DFT results

compound & space group & method & C33 [GPa] & C44 [GPa] & Hill-averaged Poisson ratio & vL (polycrystal) [km s⁻¹] & S-wave velocity of the polycrystalline material [km s⁻¹] & Debye temperature from elastic constants [K] \\
\hline
W2Ru3Pt3 & P-6m2 & GGA-PBEsol & 629.3 & 158.6 & 0.295 & 5.483 & 2.958 & 404.3 \\